Computed values

At the B3PW91 level, ordered MgTe$_{0.5}$S$_{0.5}$ (space group Cm) (remark: doubtful: it includes the strain energy of another functional's geometry) shows a mixing enthalpy with respect to R$\bar{3}$m MgTe and R$\bar{3}$m MgS of 64.97 meV per atom.